Calculated properties

formula & space group & system & theory & remark & result \\
\hline
initially bare Si(111)-(2×2) adatom–rest-atom surface after adsorption of 3.9 HBr per nm² & - & 1.53 nm^2 surface supercell & r²SCAN+rVV10 & a rebuilt layer, which a real surface needn't reach & mean QTAIM (Bader) atomic charge in the starting surface, surface Si subsequently bonded to 1 added Br 0.02 e; mean QTAIM (Bader) atomic charge of surface Si in the modified surface, 1 added Br attached 0.52 e; avg. Si-Si back bond length, surface before modification, intact bonds, surface Si with 1 added Br 2.394 angstrom; mean d(Si–Si) of intact back bonds, post-modification, surface Si with 1 added Br 2.357 angstrom \\
amorphous 1:4:1 indium-gallium-zinc oxide & - & O atom (bonded to 2 Ga and 1 Zn; 2.96 Å from the defect) at interstitial H (charge -1; as a hydroxyl; nearest metals Zn at 2.7 Å, In at 2.7 Å, In at 3.1 Å, Zn at 3.2 Å and Ga at 3.3 Å) & HSE06 on r²SCAN geometries & such values missed their lab check; a learned potential made the glass; metals trap two of the electrons, and in HSE06 such forms are almost never as stable as charge +1 & ¹⁷O QCC (C_Q) 5.10 MHz \\
surface step Rh(CH2CHCH2)3* + O* → Rh(CH2CHCH2)2(CH2CHCH)* + OH* on the (100) face of rhodium & - & - & optB88-vdW//rev-vdW-DF2 & the same calculation in rev-vdW-DF2 missed its lab check; a bond is so stretched that an adsorbate may be little more than its pieces; the barrier may be far too high, as the path may not begin at the reactant's lowest pose & activation barrier with respect to the separately adsorbed reactants 0.90 eV \\
IrF6* → IrF5* + F* on Ir(211) precovered with 3.7 Si/nm² & - & cell cross-section 1.09 nm^2 & optB88-vdW//rev-vdW-DF2 & the same calculation in rev-vdW-DF2 missed its lab check on clean surfaces' barriers; the clean surface was searched harder than the layer; the clean surface's value is doubtful; further bonds break past the saddle; it binds differently on the clean surface & change in transition-state energy from the clean surface, with both energies relative to the gas -1.15 eV \\
the aqueous oxidation of the Si-Si bond of SiHF-Si on an edge of a ten-atom cage cut from silicon and capped with H, as on a (100) face (a cluster model of silicon) by H2O2 with F⁻ & - & 3 further explicit waters, etchant at 1 mol/L, its parts already together, multistep oxidation & r²SCAN-D4/SMD//B3LYP-D4 & this method missed its lab check; no saddle was found, so a constrained structure stands in for it & Gibbs energy of activation Δ‡G for TS1 measured from the isolated reactants (formation of the Si-O bond, 25 °C) 36.9 kJ/mol \\
a-Ga-Zn-O (cation ratio Ga:Zn = 1:1) & - & O atom (bonded to 2 Ga and 1 Zn; 3.54 Å from the defect) at an O vacancy with one H 3.9 Å away (charge -1; as H on metal; the missing O was bonded to 3 Ga; the metals nearest to the vacant site are Ga at 1.3 Å, Ga at 1.5 Å, Zn at 1.8 Å, Zn at 3.2 Å and Zn at 3.3 Å) & r²SCAN & such values missed their lab check; a learned potential made the glass; metals trap two of the electrons & ¹⁷O QCC (C_Q) 5.65 MHz; quadrupolar asymmetry parameter ηQ 0.27 \\
CuAu-I Ga0.5Al0.5As & - & interstitial Pt atom (Pt_{i}), ordered alloy, elemental reference states for all atomic chemical potentials & r²SCAN with HSE06 band edges & a lower state may be missing; not checked against measurements & formation energy with the Fermi level at midgap 1.54 eV; energetically most favorable charge state, Fermi level halfway between VBM and CBM 0.00 e \\
gaseous MoOCl(NMe2) & - & name: chloro(dimethylamido)oxomolybdenum & G0W0@ωB97X-D3(BJ)//ωB97X-D3(BJ) & not checked against measurements; a ground state's spin is unsure & electron binding energy of occupied level 7, numbered downward from the highest with degenerate levels taken together 11.6 eV; electron binding energy of occupied level 8, numbered downward from the highest with degenerate levels taken together 11.6 eV; electron binding energy of occupied level 9, numbered downward from the highest with degenerate levels taken together 11.9 eV; electron binding energy of occupied level 10, numbered downward from the highest with degenerate levels taken together 12.7 eV; electron binding energy of occupied level 11, numbered downward from the highest with degenerate levels taken together 13.1 eV; electron binding energy of occupied level 12, numbered downward from the highest with degenerate levels taken together 13.1 eV \\
wurtzite BeO & - & stress-free, uniform polarization reversal through the layered hexagonal structure & r²SCAN+rVV10 & - & spontaneous polarization Ps (half the switched charge along c) 124.4 μC/cm2; average anion displacement during polarization switching, measured against the cations 1.069 angstrom; average dynamical charge per anion along the switching path -1.98 e \\
SiO2 on Si0.75Ge0.25(110) strained to Si & - & Si dangling bond (backed by three Si, a centre of the Pb family) near the interface, 0.7 Å into the Si0.75Ge0.25 from interface 2, total charge 0, reaction: Si-H → H in one of that atom's back bonds & HISS & one path at one site in one model; the same calculation in HSE06 missed its lab check & forward activation energy 2.16 eV \\
a-In-Zn-O (cation ratio In:Zn = 5:1) & - & Zn atom (bonded to 4 O at 1.92 to 2.09 Å), undefected host, quenched structure no. 3 & LAK on r²SCAN geometries & such values missed their lab check; a learned potential made the glass & ⁶⁷Zn quadrupole coupling constant (C_Q) 23.6 MHz \\
monoclinic hafnium dioxide & P21/c & Al–Sc complex (AlHf–ScHf), charge -1, spin 1/2, about C1 symmetry, nucleus: O with 1 Al at 1.87 Å, 1 Hf at 2.12 Å and 1 Sc at 2.76 Å, with the most spin & HSE06 & this charge is never the stable one & isotropic part of the ¹⁷O hyperfine tensor -52.3 MHz; ¹⁷O dipolar hyperfine coupling T (A∥ = a_iso + 2T) -98.1 MHz; quadrupolar coupling constant χ of oxygen-17 -10.6 MHz; electric field gradient asymmetry parameter 0.58; net spin within the atom's Voronoi cell 0.627 electrons; s contribution to the site's PAW-sphere spin magnetisation 0.011 electrons \\